Crystal & Space group & System & Theory & Remark & Indium-115 isotropic HFC constant [MHz] & Axial component of the ¹¹⁵In hyperfine tensor, (A∥ − a$_{iso}$)/2 [MHz] \\
\hline
diamond (C) & - & substitutional In atom, charge +1, spin 1, about C3v symmetry, nucleus: In with 12 C at 1.88 to 2.59 Å, part of the defect, 1.93 Å from the atom with the most spin & DD-PBE0 on HSE06 geometries & the isotropic part lacks core polarization & -348 & -75.5 \\
bixbyite In$_{2}$O$_{3}$ & Ia$\bar{3}$ & Ir replacing In, charge +1, spin 1/2, on the In site with 6 O at a mean 2.18 Å, about Ci symmetry, nucleus: In with 6 O at 2.11 to 2.22 Å, 3.83 Å from the atom with the most spin, mean of 4 alike & hybrid DFT (HSE06) & the isotropic part lacks core polarization & 8.87 & 1.11 \\
InP & - & In-on-P antisite defect, charge +2, spin 1, about C3v symmetry, nucleus: In with 4 P at 2.55 to 2.59 Å, 6.3 Å from the atom with the most spin, mean of 3 alike & PBEsol on HSE06 geometries & the ground state is unsure; the isotropic part lacks core polarization & 26.5 & 3.03 \\
GaInO$_{4}$Zn & P2/m & pair made of W replacing In and a missing In atom, Ga and Zn ordered in rows, charge -1, spin 1/2, on the In site with 6 O at a mean 2.19 Å and the In site with 6 O at a mean 2.19 Å, about C1 symmetry, nucleus: In with 6 O at 2.09 to 2.25 Å, 3.27 Å from the atom with the most spin & DD-PBE0 on HSE06 geometries & sensitive to the k-mesh; the isotropic part lacks core polarization & 537 & 7.66 \\